Task: estimate the r²SCAN+rVV10 result for Zr3Te4 in C2/m.
Answer: elastic stiffness C11 121 GPa, elastic stiffness C12 35.9 GPa, elastic stiffness C13 35.2 GPa, elastic stiffness C22 104 GPa, elastic stiffness C23 46.3 GPa and elastic stiffness C33 132 GPa

Task: estimate the r²SCAN+rVV10 result for KYCuS3 in No. 11.
Answer: occupied S 3p band center relative to the Fermi level -2.10 eV

Q: What does HSE06 give for monoclinic TlGaS2 in C2/c?
A: The calculated energy gap is 2.29 eV.
Experiment gives TlGaS2 (C2/c) a band gap of 2.45 eV (direct).

Task: estimate the r2SCAN result for Nd2V2O4(SeO3)4·H2O in C2/c (remark: 4f levels left out).
Answer: energy above the hull (EAH) 0.0 meV atom⁻¹ and mass density 4.52 g/cm³

Task: estimate the r2SCAN result for LiBa2PtO6 in No. 225.
Answer: energy separation to the next valence band of the same spin 0.08 eV

Q: What does r²SCAN+rVV10 give for Cs3TlO2 in No. 59?
A: The per-atom electron population of the occupied O(2p) states is 5.2 and the O 2p-band center vs. VBM (occupied states) is -1.02 eV.

Task: estimate the r2SCAN result for HfZr2Ni2Pd2As4 in No. 6.
Answer: distance between the nearest nickel and arsenic atoms 2.35 Å, distance between the nearest palladium and arsenic atoms 2.55 Å, distance between the nearest zirconium and arsenic atoms 2.66 Å and distance between the nearest hafnium and arsenic atoms 2.75 Å

Task: estimate the r2SCAN result for Ba2HfVS6 in No. 225.
Answer: R(450 nm) 31 %, R(550 nm) 29 %, R(633 nm) 27 % and R(650 nm) 27 %

Q: What does r²SCAN+U+rVV10 give for VRe2O9 in Cmc21?
A: The energy separation to the next valence band of the same spin is 0.00 eV.

Task: estimate the r²SCAN+rVV10 result for Rb3GdBr6 in C2.
Answer: Bader volume averaged over Rb sites 29.2 Å³, Bader volume averaged over Gd sites 17.1 Å³ and Bader volume averaged over Br sites 43.9 Å³

Q: What does r²SCAN+U+rVV10 give for Rb2LiVBr6 in No. 12?
A: The total magnetic moment per atom is 0.00 μ_B/atom.

Task: estimate the r2SCAN result for LaMg4Ag in P-62m.
Answer: width of the photon-energy range with hyperbolic dispersion 0.00 eV and mean interband ε″ (800–2500 nm) 41

Task: estimate the r²SCAN+rVV10 result for Rb3ThBr7 in No. 8.
Answer: Br 4p-band center vs. VBM (occupied states) -1.59 eV

Task: estimate the r2SCAN result for Co3Si in No. 140.
Answer: V/N 10.6 Å^3/atom

Task: estimate the r²SCAN shifted to the HSE06 gap+SOC result for FrTl2F7 in No. 65.
Answer: threshold energy for direct absorption of 1 per micrometer 4.04 eV, calculated onset energy in excess of the band gap E_g 0.51 eV, threshold energy for direct absorption of 10 per micrometer 5.04 eV, α_direct at λ = 589 nm 0.00 per μm and ideal PCE at 0.5 μm absorber thickness (direct transitions only) 0.0 %

Task: estimate the HSE06 result for CeHCl5 in No. 15.
Answer: calculated minimum direct energy gap 2.91 eV, calculated SOC-corrected band gap 2.80 eV and calculated direct band gap with SOC 2.80 eV